DFT results

compound & space group & functional & remark & result \\
\hline
Tl4Nb2O7 & P-3m1 & HSE06, on the structure from r²SCAN & - & high-frequency dielectric constant (HSE06) 4.28 \\
CsLiCrO4 & P21/c & HSE & - & calculated E_g^dir 4.54 eV \\
Er3Cu4Ge4 & Immm & r²SCAN, for the best-conducting or the mean polarisation & above a zero of ε1 at 1.09 eV that is too damped to count & E_pl of the lowest plasmon mode (best-conducting or average polarization) 16.08 eV \\
B20 ruthenium monosilicide & - & r²SCAN & - & phonon thermal conductivity κ_ph in the direction where it is highest, from the Boltzmann equation with r2SCAN at 300 K 15.94 W/mK; increase in κ_L from natural abundance to isotopically pure at 300 K in r2SCAN 4.2 % \\